Computed values

## reaction Ni(iPr-dad)2(g) + 25/2 AlH(CH3)2(g) → NiAl(s) + 23/2 AlH2(CH3)(g) + 17/2 CH3CCH(g) + 4 HCN(g) + 12 H2(g), iPr-dad: 1,4-diisopropyl-1,4-diazabutadiene
optB88-vdW//rev-vdW-DF2 results
remark: this method missed its lab check, putting depositions too far uphill
electronic energy change of the reaction, ΔE: 32.26 eV
reaction free energy ΔG(T = 200 °C, p_i = 1 bar for each gas): 13.36 eV
reaction free energy ΔG(T = 300 °C, p_i = 1 bar for each gas): 10.25 eV
reaction free energy ΔG(T = 400 °C, p_i = 1 bar for each gas): 7.16 eV

## a free-standing (001) film of 6 cation layers cut from β (C2/m) Ga2O3, indexed on a 12.2 × 3.0 × 5.8 Å cell, 2×1 cell, with 4 HF taken up on each face per 37 Å² cell
one-shot HSE06 on r2SCAN+rVV10 orbitals and geometries results
remark: not checked against measurements; some molecules are loosely bound and turn easily; sensitive to the arrangement of H; the k-mesh can miss a band edge
bulk-referenced electron affinity (average of the two surfaces): 6.20 eV

## gaseous ZrF(NH2), name: amidofluorozirconium
B2GP-PLYP-D3(BJ)//ωB97X-D3(BJ) results
remark: not checked against measurements; a ground state's spin is unsure
first vertical ionization energy: 6.67 eV
adiabatic ionisation energy: 6.48 eV
EA (vertical): 0.69 eV
adiabatic electron affinity (AEA): 0.78 eV

## LuSi in Cmcm, interstitial Si
DFT-r2SCAN results
remark: not checked against measurements
migration volume along a: 7.1 Å³
attempt frequency for hops along the a axis (Vineyard theory): 6.2 THz
magnitude of the imaginary frequency at the saddle point for migration along a: 3.7 THz

## dissociative electron attachment to gas-phase SiO(OH) yielding Si(OH)⁻ + O
PBE0-D3(BJ)//ωB97X-D3(BJ) results
remark: not checked against measurements
thermodynamic threshold (T = 0 K): 5.07 eV

## CH3CH(CH3)OH on the (110) surface of tungsten
optB88-vdW//rev-vdW-DF2 results
remark: the same calculation in rev-vdW-DF2 missed its lab check on binding energies
harmonic ΔG_ads at 200 °C, 10 Pa: 0.14 eV
harmonic ΔG_ads at 300 °C, 10 Pa: 0.39 eV
harmonic ΔG_ads at 400 °C, 10 Pa: 0.63 eV

## adsorbed layer of B atoms on Co(0001), periodic surface cell of 0.85 square nanometres
optB88-vdW//rev-vdW-DF2 results
remark: not checked against measurements; the surface itself rearranges
adlayer formation energy per adsorbate at 23.5/nm², with gaseous BH3 and H2 as reference states: -0.97 eV

## a vacancy of O at the head-to-tail 90° domain wall on (011) in polar orthorhombic (Pca21) HfO2, a twin that exchanges b and c, by the operation (a,c,b), charge +2, defect at (0.25, 0.75, 0.75) of the non-polar parent's cell, 3-fold O site, one defect per 74 Å² of wall
LDA on r2SCAN+rVV10 geometries results
remark: not checked against measurements; the periodic cell distorts the wall's potential step; a lower state, in which the wall leaves or distant rows reverse, isn't counted; the wall slides freely from some places; uncorrected for its images' field, which can attract the wall
domain-wall binding energy of the defect (positive = bound): 0.869 eV